Al$_2$Ba$_3$P$_4$ [Pnma, orthorhombic] was studied in HSE06 + spin-orbit coupling, where its undoped Seebeck coefficient (900 K) equals -172 μV/K.
Li4MnI6F [F-43m] was studied in r²SCAN, where its spin wave stiffness equals 417 meV Å² and its exchange stiffness equals 1.7 pJ/m.
The 197Au Mössbauer spectrum of Sc$_4$AuSe$_3$ [P2/c, monoclinic] was studied in r²SCAN, where its quadrupole splitting (Au) equals 2.27 mm/s, its field gradient Vzz (Au) equals 19.0 ×10²¹ V/m² and its field gradient's asymmetry (Au) equals 0.90.
Within r²SCAN, AlPtTi$_2$ [Immm, orthorhombic] is found to have a field gradient Vzz (Pt) of -21.0 ×10²¹ V/m² and a field gradient's asymmetry (Pt) of 0.92.